Q: What does hybrid DFT (HSE06) give for La3Fe2H15 (lanthanum iron hydride) in R3m?
A: The computed direct gap E_g^dir is 2.80 eV.

Task: estimate the PBEsol result for Si: silicon with 1 N and 1 H added, and 3 Si removed, in charge state −2, structure dbcbec.
Answer: energy difference ΔE with respect to the starting configuration -0.98 eV